Formula  Symmetry  Method  Compression modulus [GPa]
Fe3 Pt1  R3̄m, No. 166  r²SCAN  198